First-principles data

Ir(acac)(CO)2* → Ir(acac)(CO)* + CO* (acac = acetylacetonate) on Ir(211) with a preadsorbed NH layer of 7.7 per nm² (1.82 nm² cell, acac: acetylacetonate) was studied in harmonic transition-state theory on rev-vdW-DF2 (remark: this method missed its lab check on clean surfaces' barriers; it may split as it lands; the barrier may be far too high, as the path may not begin at the reactant's lowest pose; the surface itself rearranges; the layer rearranges into a higher form than its reference, and a lower one may exist; may be too fast, as any rise to the separated fragments isn't counted), where its lg(k_fwd/s⁻¹) at 200 °C equals 5.3, its lg(k_fwd/s⁻¹) at 300 °C equals 6.6 and its lg(k_fwd/s⁻¹) at 400 °C equals 7.5.